Calculated properties

Crystal & System & Theory & Remark & Result \\
\hline
isolated Cr adatom at the A step of stepped Au(111) (square microfacet) & - & transition-state theory on r²SCAN+rVV10 & this method missed its lab check on barriers; the prefactor is assumed, and may be tenfold off & push-out rate per path for descending the step at 25 °C 5.8e+09 s⁻¹; push-out rate per path for descending the step at 100 °C 1.7e+10 s⁻¹; push-out rate per path for descending the step at 250 °C 5.8e+10 s⁻¹ \\
excess La atom in non-crystalline GeO$_2$ & charge +1, mean over cells & r2SCAN meta-GGA & a learned potential made the glass & Bader charge on the lanthanum (La) atom before migration 2.26 e; net magnetic moment (spin) before the hop 0.0 μB; distance from La to its nearest atom at the start of migration 2.12 Å; deformation energy of the glass, initial site of the hop 5.83 eV \\
bond cleavage in CH$_3$CH$_2$OH* to yield CH$_3$CHOH* and H* on Ru(0001) with an acetylacetonate adlayer of 2.5 ligands nm⁻² & 1.59 nm² cell, acac: acetylacetonate & harmonic transition-state theory on optB88-vdW//rev-vdW-DF2 & the same calculation in rev-vdW-DF2 missed its lab check on clean surfaces' barriers; any barrier to entering the layer is left out & decadic logarithm of the reactive sticking coefficient at 300 °C in the absence of blocking by the layer -3.5 \\
Cr/AlN(10$\bar{1}$0) (single adatom, bare surface) & - & DFT (PBEsol) & the same calculation in r2SCAN+rVV10 missed its lab check on metal adatoms & E$_{ad}$, free-atom reference (negative for exothermic adsorption) -2.096 eV \\
interstitial O in the near-interface region of the Al$_2$O$_3$/As-terminated In$_{0.5}$Ga$_{0.5}$As(001) system & 0.2 Å into the In0.5Ga0.5As from interface 1, the upper As-terminated (001) face of In0.5Ga0.5As against Al2O3, bonded to 1 Al + 1 As at charge +2, bonded to 1 Al + 1 As at charge 0 & HISS & one site in one model; includes a wider rearrangement of the stack; the same calculation in HSE06 missed its lab check & U_eff = E(q+1) + E(q−1) − 2E(q) at q = +1 0.13 eV \\
gaseous AlMe2(NEtMe) & name: (ethylmethylamido)dimethylaluminium & binary-encounter-Bethe (BEB) theory on G0W0 levels//ωB97X-D3(BJ) & this method missed its lab check & peak electron-impact TICS 21.4 Å² \\
bixbyite indium oxide & Zn–F defect pair (Zn$_{\mathrm{In}}$–F$_{\mathrm{i}}$), charge -1, spin 1/2, on the In site with 6 O at a mean 2.18 Å, about C1 symmetry, nucleus: O with 1 Zn at 2.01 Å and 2 In at 2.20 to 2.27 Å, with the most spin & r²SCAN on HSE06 geometries & - & nuclear quadrupole coupling constant of ¹⁷O -12.3 MHz; N↑ − N↓ in the atom's Voronoi cell 0.807 electrons \\
B_Si with additional H near the interface of HfO$_2$/SiO$_2$ on strained Si$_{0.75}$Ge$_{0.25}$(001) (strained to Si) & 7.3 Å into the Si0.75Ge0.25 from interface 1, the upper (001) face of Si0.75Ge0.25 against SiO2 & TASK & one site in one model; one charge is only metastable; the passivant doesn't stay bonded at the defect; the same calculation in HSE06 missed its lab check & thermodynamic charge-state transition energy (0/-2) from the valence band top of Si$_{0.75}$Ge$_{0.25}$ 1.10 eV; thermodynamic charge-state transition energy (-1/-2) from the valence band top of Si$_{0.75}$Ge$_{0.25}$ 1.08 eV \\